formula; system; method; remark; ΔE_seg from a substitutional site in bulk NiAl (negative = attractive) [eV]
Mn substituting for Ni at the Σ3 (112)[1-10] symmetric tilt grain boundary in CsCl-type NiAl; substituting for Ni 1.3 Å from the boundary plane, one solute atom per 0.80 nm²; r²SCAN; not checked against measurements; -0.26